Simulation summary

With r²SCAN+rVV10, we obtain for a free-standing (100) film of 6 cation layers cut from antipolar orthorhombic (Pbca) HfO2 (indexed on a 10.0 × 5.2 × 5.0 Å cell, with 1 NH3 taken up on each face per 26 Å² cell) (remark: not checked against measurements) a change from the bulk in the spacing between cation layers 1 and 2 (counted from the surface, mean of both faces) of -1.8 %, a change from the bulk in the spacing between cation layers 2 and 3 (counted from the surface, mean of both faces) of 0.1 % and a change from the bulk in the spacing between cation layers 3 and 4 (counted from the surface, mean of both faces) of -0.1 %.
With r²SCAN+rVV10, we obtain for an unsupported 6-cation-layer Hf0.5Zr0.5O2 (001) slab cleaved from the tetragonal P42/nmc phase (indexed using lattice parameters 3.6, 3.6 and 5.2 Å, alternating planes of hafnium and zirconium, uptake of 2 NH3 per 26 Å² cell on each face) (remark: not checked against measurements; it may have no barrier to the lower form; only metastable) a change from the bulk in the spacing between cation layers 1 and 2 (counted from the surface, mean of both faces) of 0.6 %, a change from the bulk in the spacing between cation layers 2 and 3 (counted from the surface, mean of both faces) of 0.7 % and a change from the bulk in the spacing between cation layers 3 and 4 (counted from the surface, mean of both faces) of 0.5 %.
Calculations on a free-standing (111) film of 6 cation layers cut from polar orthorhombic (Pca21) ZrO2 (polar axis c, 1×2 cell, with 2 × (OH⁻ added on the positive face and H⁺ added on the negative face) per 92 Å² cell) with r²SCAN+rVV10 (remark: not checked against measurements) yield a change from the bulk in the spacing between cation layers 1 and 2 (counted from the polarization's positive face) of -0.3 %, a change from the bulk in the spacing between cation layers 2 and 3 (counted from the polarization's positive face) of -0.2 %, a change from the bulk in the spacing between cation layers 3 and 4 (counted from the polarization's positive face) of -0.1 %, a change from the bulk in the spacing between cation layers 4 and 5 (counted from the polarization's positive face) of 0.2 % and a change from the bulk in the spacing between cation layers 5 and 6 (counted from the polarization's positive face) of -0.4 %.